Simulation summary

formula	case	theory	remark	smallest-magnitude principal value of the ¹⁷O hyperfine tensor [MHz]	¹⁷O A-tensor eigenvalue of intermediate magnitude [MHz]	¹⁷O principal hyperfine coupling constant (largest in magnitude) [MHz]	core spin-polarisation contribution to A_iso(¹⁷O) [MHz]
α-quartz SiO2	defect pair of a substitutional boron impurity at the silicon site and a substitutional fluorine impurity at the oxygen site, charge -1, spin 1/2, about C1 symmetry, nucleus: O with 2 Si at 1.59 to 1.65 Å, 1.65 Å from the atom with the most spin	HSE06 hybrid DFT	this charge is never the stable one	-113	-114	-149	7.26